First-principles data

* hexagonal tantalum digermanide (TaGe₂) in P6₂22, #180: DFT-PBEsol net spin moment 0.00 μB/atom